| formula | symmetry | functional | binding energy of the exciton by the Wannier-Mott model [eV] | radius of the exciton by the Wannier-Mott model [Å] |
|---|---|---|---|---|
| GaSeCl | Pmn2_1 | the Wannier-Mott model (on r2SCAN's masses and permittivity) | 0.164 | 9.7 |
| Ga3Ba3N5 | C2/c | the Wannier-Mott model (on r2SCAN's masses and permittivity) | 0.101 | 11.8 |
| Ga3Sr3N5 | P-1 | the Wannier-Mott model (on r2SCAN's masses and permittivity) | 0.075 | 17.1 |